Computed values

- ScNiAlN (P4/nmm), (100) surface, 9.9 Å film: DFT (LDA) density of states N(E) averaged over approximately EF ± 0.2 eV 0.510 states/eV per atom
- CdF6LiRb2 (Fm-3m): DFT-PBEsol density of states N(E) averaged over approximately EF ± 0.4 eV 0.571 states/eV per atom
- hexagonal gallium sesquisulfide (P61), As replacing S (AsS) (site 1 of 3), site fraction 1/18: r2SCAN+D4 total magnetization of the cell 1 Bohr magnetons, largest atomic spin magnetic moment 0.349 Bohr magnetons
- YMo2W2Cu3O12 (C2/m): DFT-PBEsol (remark: doubtful) V/N 11 A^3/atom
- tetragonal SrTiO3 (I4/mcm), Mo substituting for Ti, 1 in 8: r2SCAN+D3(BJ)-ATM total magnetization of the cell 2 Bohr magnetons, largest atomic spin magnetic moment 0.931 Bohr magnetons
- CoGa4Sc5 (P4/mmm): DFT-PBEsol density of states N(E) averaged over approximately EF ± 0.2 eV 0.450 states/eV per atom, spin polarisation near the Fermi level 6.65 %, VRH shear modulus G 41.65 GPa, Hill Young's modulus EH 108.4 GPa, stiffness matrix element C11 134.8 GPa, stiffness matrix element C12 59.87 GPa
- Al8LaMn4 (I4/mmm), neutral Al-on-Mn antisite (AlMn), 26-atom host supercell: DFT-PBEsol (remark: not the ground state) density of states N(E) averaged over approximately EF ± 0.4 eV 0.687 states/eV per atom, spin polarisation near the Fermi level -13.80 %, total magnetization of the cell 13.14 Bohr magnetons, largest atomic spin magnetic moment 2.091 Bohr magnetons
- Ti6MnP2 (P-62m), (10-10) surface, 17.6 Å film: DFT-PBEsol surface energy σ 2.0 J m-2
- YPdBC (P4/nmm), (100) surface, 11.1 Å film: r2SCAN+D3(BJ) surface energy σ 2.2 J m-2
- AgAu3In5(100) surface (I-4m2), 4.6 Å slab: DFT-r2SCAN avg. NN distance rNN 2.777 Å, slab thickness d between the centres of the outermost atoms 3.340 Å, separation of the closest pair of atoms 2.742 Å
- TaCo5Cu2 (I4/mmm): BEEF-vdW (remark: doubtful: the result may owe much to the strain of another method's geometry) net magnetic moment μ 0.7 μ_B/atom
- B2CoMn(010) surface (Pmc21), 4.0 Å slab: DFT-r2SCAN calculated electronic band gap 0.0 eV
- HfSe10Sn4 (C2/m), As replacing Se (AsSe) (site 4 of 5), site fraction 1/20: optB88-vdW (remark: doubtful: it includes the strain energy of another functional's geometry) substitution energy 1.4 eV
- S (P3221): DFT (LDA) (remark: doubtful: it relaxed to a cell whose proportions differ from the given one's by over 8%) bulk elastic modulus 26 GPa [expt.: S (orthorhombic, Fddd): bulk modulus 7.61 GPa]
- MoP (molybdenum monophosphide) (P3m1), Lu replacing Mo (LuMo), site fraction 1/18: DFT-HSE06 substitution energy 0.3 eV
- GaRu4Ti5 (P4/mmm), neutral Ru vacancy defect (VRu) (site 2 of 2), 40-atom host supercell: DFT-HSE06 density of states N(E) averaged over approximately EF ± 0.4 eV 0.311 states/eV per atom
- wolframite-type scandium orthotantalate, Ag replacing Sc (AgSc), 25% Ag substitution: DFT-HSE06 calculated widest DOS gap near the Fermi level EF 2.986 eV, calculated energy gap between occupied and unoccupied states 1.640 eV, total magnetization of the cell 2 Bohr magnetons, largest atomic spin magnetic moment 0.881 Bohr magnetons
- SrHN (I4mm), (100) surface, 9.4 Å film: HSE12 IP 2.6 eV
- MoTi4(001) surface (P21/m), 8.0 Å slab: HISS E_vac − EF 3.2 eV
- AlBCu2S4 (C2): rMS-RPBEl median optical excitation energy 6.366 eV
- wurtzite zinc(II) sulfide, Zr replacing Zn (ZrZn), site fraction 1/18: DFT-PBEsol (remark: doubtful: the moment doesn't fit the electron count, so bands are partly filled on this k-mesh) total magnetization of the cell 1.75 Bohr magnetons, largest atomic spin magnetic moment 0.809 Bohr magnetons
- C3Si2Ta (Cm): DFT-r2SCAN density of states N(E) averaged over approximately EF ± 0.4 eV 0.250 states/eV per atom
- InGaB2P4 (P1): DFT-PBEsol density 4.193 g/cc, avg. NN distance rNN 2.092 Å, average nearest-neighbor distance for phosphorus atoms 2.004 Å
- SrMgAl3 (I-4m2), neutral Al interstitial, 45-atom cell, from the pure elements: optB88-vdW (remark: doubtful: it includes the strain energy of another functional's geometry) defect formation energy 2.2 eV